DFT results

1. MgCr2SnO6 in R3, #146: AM05 magnetic moment per atom 0.6 μB per atom
2. Ca2VO3 in Immm, #71, [010] axis strained by +1.6%, remaining dimensions unchanged: vdW-DF-cx magnetic moment per atom 0.0 μB per atom
3. CuSnO2 in P63/mmc: DFT (PBEsol) magnetic moment per atom 0.3 μB per atom
4. RhCo3Zn4 in P4/mmm, #123: DFT-LDA magnetic moment per atom 0.3 μB per atom